DFT results

Calculations on an ordered monolayer of the phosphonic acid C18H39O3P (R-PO(OH)2 → RPO3H* + H*, R = octadecyl, H* on a surface anion) on clean (111) facet of Cu$_{2}$O (4.84 molecules per nm², 3 per cell) with r²SCAN+rVV10 on rev-vdW-DF2 geometries (remark: this kind of calculation missed its lab check; such changes were mostly too negative; a non-stoichiometric surface may be more stable; not every molecule is bonded to the surface; protons moved, so the layer isn't quite the equation's product; includes a rearrangement of the surface) yield a work function change upon coating (vacuum level shift, no band bending) of -1.17 eV. With rev-vdW-DF2, we obtain for an ordered monolayer of the silanetriol C11H26O3Si (O-H* + R-Si(OH)3 → O-Si(OH)2R* + H2O, R = undecyl) on hydroxylated α-Al2O3(0001), with 15.3 bridging OH per nm² (5.11 molecules per nm², 1 per cell) (remark: this kind of calculation missed its lab check; such changes were mostly too negative; the silanes aren't cross-linked) a work function change upon coating (vacuum level shift, no band bending) of 0.94 eV. With BEEF-vdW on rev-vdW-DF2 geometries, we obtain for an ordered monolayer of the thiol C12H10S (R-SH → RS* + H*, R = biphenyl-4-yl, H* on a surface anion) on (001) face of bare monoclinic HfO$_{2}$ (3.79 molecules per nm², 2 per cell) (remark: this kind of calculation missed its lab check; such changes were mostly too negative) a work function change upon coating (vacuum level shift, no band bending) of -1.18 eV. With rev-vdW-DF2, we obtain for an ordered monolayer of the amine C8H19N (R-NH2 → RNH2*, R = octyl) on bare W(110) (4.04 molecules per nm², 2 per cell) (remark: this kind of calculation missed its lab check; such changes were mostly too negative) a work function difference (coated minus uncoated) of -2.72 eV.